First-principles data

When Be_{Ni} in 2H-barium nickelate (site fraction 1/6) is calculated with DFT (PBEsol), the net spin magnetic moment per cell is 1.996 Bohr magnetons and the maximum spin magnetic moment on a single atom is 0.312 Bohr magnetons.